Calculated properties

DFT-r2SCAN run on Ba2MgAl2As4 [C2/m], neutral missing As atom (3-fold site), simulation box of 36 atoms finished: mean outward shift of the defect site's first shell of neighbours = -0.169 Å, largest shift of a host atom = 0.334 Å